First-principles data

Yttrium incorporated on the zirconium sublattice (Y_Zr) in Zr3Ta2Ge3 in #193 (sublattice concentration 1/12) was studied in HSE06 hybrid DFT, where its substitution energy equals 0.2 eV.

Within r²SCAN+rVV10, manganese incorporated on the vanadium sublattice (Mn_V) in Ti2VMoC4 in #160 (sublattice concentration 1/4) is found to have a substitution energy of 1.4 eV.

Nitrogen incorporated on the oxygen sublattice (N_O) (5-fold site) in Li3TaO4 in #13 (sublattice concentration 1/16) was studied in OFR2 (remark: doubtful: it includes the strain energy of another functional's geometry), where its substitution energy equals 5.1 eV.

Within r2SCAN meta-GGA, sodium incorporated on the strontium sublattice (Na_Sr) (site 1 of 2) in BaSr2Cu in #160 (sublattice concentration 1/14) is found to have a substitution energy of 0.7 eV.

Indium incorporated on the titanium sublattice (In_Ti) in Sr2HfTiO6 in #12 (sublattice concentration 1/4) was studied in WC (remark: doubtful: it includes the strain energy of another functional's geometry), where its substitution energy equals 7.7 eV.

Within OFR2, In substituting for Ru in RuN2 in Pnnm (1 in 8) (remark: doubtful: it includes the strain energy of another functional's geometry) is found to have a substitution energy of 1.0 eV.

Within DFT-LDA, antimony incorporated on the sulfur sublattice (Sb_S) (site 2 of 3) in Cu2MnSiS4 in #31 (sublattice concentration 1/16) (remark: doubtful: it includes the strain energy of another functional's geometry) is found to have a substitution energy of 2.8 eV.

Cadmium incorporated on the silver sublattice (Cd_Ag) in SrAg2Al5 in #71 (sublattice concentration 1/8) was studied in r²SCAN+SOC, where its substitution energy equals 0.6 eV.